First-principles data

AlNbO4 (P2/c) (+2% biaxial strain in the (100) plane) was studied in HSE, where its calculated VBM–CBM gap equals 4.58 eV.

Within HISS, Ag1 Ga1 Sc1 (#187) (+1.5% [1-100] uniaxial strain, lateral dimensions fixed) is found to have a calculated VBM–CBM gap of 0.00 eV.

Within DSH, Ca2 Mg4 S3 Te3 (#12) is found to have a calculated VBM–CBM gap of 2.56 eV.

Within HSEsol+SOC, CoPdSi4 (R-3m) is found to have a calculated VBM–CBM gap of 0.00 eV.

ordered MgS0.4Te0.6 (#119) was studied in HSE, where its calculated VBM–CBM gap equals 3.13 eV.

Within r²SCAN, Ag1 Bi1 In2 Ni1 Sb1 (#5) (at 4 gigapascals) is found to have a calculated VBM–CBM gap of 0.00 eV.

D022 VPt3 (#139) ((100) plane strained biaxially by +3%, remaining dimensions unchanged) was studied in PBEsol+DMFT, where its calculated VBM–CBM gap equals 0.00 eV.

Within HSE, Au3 Te4 V1 (#215) (using the Ag3VTe4 cell parameters) is found to have a calculated VBM–CBM gap of 1.11 eV.

As1 Bi2 Ga4 In2 P3 (#5) was studied in HSE, where its calculated VBM–CBM gap equals 0.00 eV.

Within GGA-PBEsol, Nb1 Pd2 Ti3 (#123) is found to have a calculated VBM–CBM gap of 0.00 eV.

Ca1 N2 Zr1 (#166) ((0001) plane strained biaxially by -0.5%) was studied in LDA (VWN), where its calculated VBM–CBM gap equals 0.35 eV.

Within SOGGA, Rh1 Ti1 (#65) is found to have a calculated VBM–CBM gap of 0.00 eV. Experimentally, Rh1 Ti1 (phase not stated) has a band gap of 0 eV (a metal, no gap).

K2 Nb1 O6 Ta1 (#44) was studied in DD-r2SCANH+SOC, where its calculated VBM–CBM gap equals 4.08 eV. In the lab, KTa0.5Nb0.5O3 (alloy) shows a band gap of 3.6 eV.

H1 S2 Ta1 (#160) was studied in r2SCAN+rVV10, where its calculated VBM–CBM gap equals 2.23 eV.

Mo1 S1 Te1 (#160) ((0001) plane strained biaxially by +2%, remaining dimensions unchanged) was studied in B1WC, where its calculated VBM–CBM gap equals 1.01 eV.

In1 Li1 Pt1 Ti1 (#216) was studied in PBEsol+DMFT, where its calculated VBM–CBM gap equals 0.91 eV.